Calculated properties

Compound	Space group	Case	Theory	Remark	Result
PtNiTe2	P-3m1	neutral Pt on the Ni site, 36-atom cell	PBEsol	-	density of states within about 0.4 eV of the Fermi level 0.638 states/eV per atom
Hf4C3N	R-3m	under -0.5% of biaxial strain in the (0001) plane ({111} on the underlying cubic axes)	PBE	-	density of states within about 0.4 eV of the Fermi level 0.154 states/eV per atom
HfNbCrN3	P3m1	-	optB86b-vdW	-	density of states within about 0.4 eV of the Fermi level 0.278 states/eV per atom
NbW2Mo3C6	P3m1	-	PBE	-	density of states within about 0.4 eV of the Fermi level 0.290 states/eV per atom
Mg4InSb	R-3m	neutral Sb on the In site, 24-atom cell	PBE	-	density of states within about 0.4 eV of the Fermi level 0.280 states/eV per atom
HfSnTe3S	Pm	-	r2SCAN+D3(BJ)	-	density of states within about 0.4 eV of the Fermi level 0.248 states/eV per atom
Ba2Mn2Bi2O	P63/mmc	-	PBEsol	not the ground state	density of states within about 0.4 eV of the Fermi level 0.406 states/eV per atom; spin polarisation near the Fermi level -27.17 %; largest spin moment on one atom 3.505 μB
TaNb6C7	R-3m	-	r2SCAN	-	density of states within about 0.4 eV of the Fermi level 0.352 states/eV per atom